Calculated properties

Formula; System; Theory; Remark; Result
conversion of surface-bound HCHO to surface-bound HCO and one H adatom on Ir(111) with acac preadsorbed at an areal density of 3.1 nm⁻²; 1.61 nm² cell, acac: acetylacetonate; optB88-vdW//rev-vdW-DF2; "the same calculation in rev-vdW-DF2 missed its lab check on clean surfaces' barriers; the layer rearranges into a higher form than its reference, and a lower one may exist; the layer has a lower arrangement that the search missed; the search may have missed a lower arrangement of the layer; the saddle is mainly another motion than the bond's breaking"; activation barrier from the adsorbed reactant 0.14 eV
dissociation of adsorbed cyclo[CCHCHCHCHCH] into cyclo[CCCHCHCHCH]* and H* on Rh(100); -; r2SCAN+rVV10//rev-vdW-DF2; the same calculation in rev-vdW-DF2 missed its lab check; activation barrier from the adsorbed reactant 0.51 eV
reaction Mo(CH2CHCH2)Cp(CO)2* → Mo(CH2CHCH2)Cp(CO)* + CO* on Mo(321) precovered with 1.8 (Cp) per nm²; surface cell area 1.67 nm²; optB88-vdW//rev-vdW-DF2; "the same calculation in rev-vdW-DF2 missed its lab check on clean surfaces' barriers; an adsorbate's ring lies on the surface, and has nearly left its metal; it may split as it lands"; activation barrier from the adsorbed reactant 0.45 eV
decomposition of surface-bound CH3CH2I to surface-bound C2H5 and I on Ru(0001) with 11.8 coadsorbed F atoms per nm²; surface cell area 1.02 nm²; RPBE//rev-vdW-DF2; "the barrier may be far too high, as the path may not begin at the reactant's lowest pose; only an estimate, as no saddle converged"; "activation barrier from the adsorbed reactant 2.64 eV; energy of the transition state relative to the gas-phase reactant 2.39 eV; energy of the transition state less that on the clean surface, both relative to the gas 2.67 eV"